First-principles data

Calculations on an atomically thin sheet of CuCN$_{2}$ (No. 63) (1L nanosheet) with r²SCAN+D3(BJ) (remark: doubtful) yield an enthalpy of formation of 0.39 eV per atom.